Q: What does r2SCAN+rVV10 give for the 121Sb Mössbauer spectrum of Ca6Sb3As (P21/c)?
A: The average isomer shift relative to InSb is 1.31 mm/s.

Task: estimate the DFT-r2SCAN result for the 121Sb Mössbauer spectrum of Pd4CuSb2 (P4/mmm).
Answer: average isomer shift relative to InSb 1.96 mm/s

Task: estimate the r2SCAN+rVV10 result for the 121Sb nuclear gamma resonance (NGR) spectrum of Sb3Te (R-3m, no. 166).
Answer: average isomer shift relative to InSb -3.07 mm/s

Task: estimate the DFT-r2SCAN result for the 121Sb nuclear gamma resonance (NGR) spectrum of La2NiRh4Sb3 (P-4m2, no. 115).
Answer: average isomer shift relative to InSb 2.08 mm/s

Q: What does DFT-r2SCAN give for the 121Sb nuclear gamma resonance (NGR) spectrum of La2Ni3RhSb4 (P-4m2, no. 115)?
A: The average isomer shift relative to InSb is 1.23 mm/s.

Q: What does r2SCAN+rVV10 give for the 121Sb Mössbauer spectrum of Ca4Pd3Sb8 (P-4m2)?
A: The average isomer shift relative to InSb is -0.81 mm/s.

Q: What does r2SCAN+rVV10 give for the 121Sb nuclear gamma resonance (NGR) spectrum of Mn3Sb4(N2H4)2(OH)2S8 (P-1, no. 2)?
A: The average isomer shift relative to InSb is -4.43 mm/s.

Task: estimate the r2SCAN+rVV10 result for the 121Sb Mössbauer spectrum of RbMgCd3Sb3 (Pmm2).
Answer: average isomer shift relative to InSb 0.12 mm/s